DFT results

r²SCAN+rVV10 predicts that a free-standing (101) film of 2 cation layers cut from tetragonal (P42/nmc) ZrO2 (indexed on a 3.6 × 3.6 × 5.2 Å cell, in-plane lattice relaxed, with areas as cut, bare) (remark: this method missed its lab check; the film left that phase as it relaxed, and what it became depends on the search) has a surface relaxation of the metal-layer spacing d_1,2 compared with the bulk crystal (first layer outermost, mean of both surfaces) of 3.6 %.
r²SCAN+rVV10 predicts that a free-standing (010) film of 6 cation layers cut from antipolar orthorhombic (Pbca) HfO2 (indexed on a 10.0 × 5.2 × 5.0 Å cell, at -1.5% biaxial strain, bare) (remark: this method missed its lab check) has a surface relaxation of the metal-layer spacing d_1,2 compared with the bulk crystal (first layer outermost, mean of both surfaces) of -1.8 %, a surface relaxation of the metal-layer spacing d_2,3 compared with the bulk crystal (first layer outermost, mean of both surfaces) of 0.6 % and a surface relaxation of the metal-layer spacing d_3,4 compared with the bulk crystal (first layer outermost, mean of both surfaces) of -0.2 %.
r²SCAN+rVV10 gives an unsupported (001) slab of rutile TiO2 (space group P42/mnm) containing 10 cation layers (2×2 surface unit cell, area 84 Å², NH3 adsorbed on both sides, 2 on each) (remark: not checked against measurements) a surface relaxation of the metal-layer spacing d_1,2 compared with the bulk crystal (first layer outermost, mean of both surfaces) of -32.0 %, a surface relaxation of the metal-layer spacing d_2,3 compared with the bulk crystal (first layer outermost, mean of both surfaces) of 27.2 %, a surface relaxation of the metal-layer spacing d_3,4 compared with the bulk crystal (first layer outermost, mean of both surfaces) of -19.2 %, a surface relaxation of the metal-layer spacing d_4,5 compared with the bulk crystal (first layer outermost, mean of both surfaces) of 18.4 % and a surface relaxation of the metal-layer spacing d_5,6 compared with the bulk crystal (first layer outermost, mean of both surfaces) of -16.2 %.
r²SCAN+rVV10 predicts that a freestanding (111)-oriented Hf0.5Zr0.5O2 thin film 3 cation layers thick, cut from the ferroelectric orthorhombic Pca2_1 phase (polar along c, Hf and Zr ordered in alternate layers, after adsorption of 4 H2O on each face of the 45 Å² cell) (remark: not checked against measurements) has a (d_1,2 − d_bulk)/d_bulk for cation planes numbered from the +P face of 1.1 % and a (d_2,3 − d_bulk)/d_bulk for cation planes numbered from the +P face of 0.2 %.